Simulation summary

formula	case	theory	remark	result
amorphous InGaZnO4	Zn atom (neighbours O at 1.93, 1.98 and 2.02 Å; H at 1.66 Å; nearest metal Ga at 2.89 Å; 1.66 Å from the defect) at interstitial H (charge -1; as H on metal; nearest metals Zn at 1.7 Å, Zn at 1.7 Å, Ga at 2.2 Å, In at 2.8 Å and In at 3.0 Å)	r2SCAN ΔSCF	not checked against measurements; a learned potential made the glass; usually not the lowest form at this charge; without the cell's charged background, about 0.2 eV higher per unit of positive charge	Zn 2p binding energy relative to the average for zinc in the defect-free film 0.13 eV
amorphous HfO2 film on amorphous InGaZnO4	Zn atom (bonded to 4 O at 1.87 to 2.11 Å; 4.0 Å from the defect's centre; 1.3 Å into the amorphous HfO2 from the interface) at an O vacancy with added F (charge +1; 0.8 Å into the amorphous InGaZnO4 from the interface) in a stack	r2SCAN ΔSCF on HSE06 geometries	atoms' shifts narrowly missed their lab check; one small model of the interface; includes a wider rearrangement of the stack; atoms move off their sites	change in the same atom's Zn 2p binding energy on introducing the defect 0.23 eV
amorphous In-Zn oxide (In:Zn = 1:5)	Zn atom (neighbours O at 1.98, 2.01 and 2.02 Å; H at 1.69 Å; nearest metal Zn at 2.79 Å; 1.68 Å from the defect) at an O vacancy holding one H (charge -1; as H on metal; the missing O was bonded to 4 Zn; nearest metals Zn at 1.8 Å, Zn at 1.9 Å, Zn at 2.1 Å, Zn at 2.7 Å and Zn at 3.1 Å)	LAK ΔSCF on r2SCAN geometries	not checked against measurements; a learned potential made the glass; it may ionize in a larger cell; metals trap two of the electrons, and in HSE06 such forms are almost never as stable as charge +1; without the cell's charged background, about 0.2 eV higher per unit of positive charge	Zn 2p binding energy relative to the average for zinc in the defect-free film 0.67 eV
amorphous In-Ga-Zn-O (In:Ga:Zn = 1:2:1)	Zn atom (neighbours O at 1.92, 1.97 and 1.98 Å; H at 1.68 Å; nearest metal Ga at 3.04 Å; 1.68 Å from the defect) at interstitial H (charge -1; as H on metal; nearest metals Zn at 1.7 Å, In at 2.0 Å, In at 2.6 Å, Zn at 3.0 Å and Ga at 3.1 Å)	HSE06 ΔSCF on r2SCAN geometries	not checked against measurements; a learned potential made the glass; usually not the lowest form at this charge; without the cell's charged background, about 0.2 eV higher per unit of positive charge	Zn 2p binding energy relative to the average for zinc in the defect-free film 0.07 eV